We ran MACE-MPA-0 (machine-learned potential) on Pd2Fe3 in R-3m and found that its elastic constant C44 is 43.96 GPa.
We ran PBEsol on NaCl-type YBi and found that its elastic constant C44 is 19.62 GPa, its Poisson's ratio (Hill) is 0.270, its longitudinal sound speed in the polycrystalline material is 3.557 km s⁻¹, its transverse wave speed cT in a polycrystalline solid is 1.998 km s⁻¹ and its elastic Debye temperature θD is 212.2 K.
When Mn2Pt3Ni3 in P4mm is calculated with MACE-MPA-0 (machine-learned potential), the elastic constant C44 is 121.1 GPa.
When LuSi2NbO8 in I-4m2 is calculated with MACE-MPA-0+D3(BJ) (machine-learned potential), the elastic constant C44 is 88.00 GPa, the Poisson's ratio (Hill) is 0.306, the longitudinal sound speed in the polycrystalline material is 7.686 km s⁻¹, the transverse wave speed cT in a polycrystalline solid is 4.064 km s⁻¹ and the elastic Debye temperature θD is 608.3 K.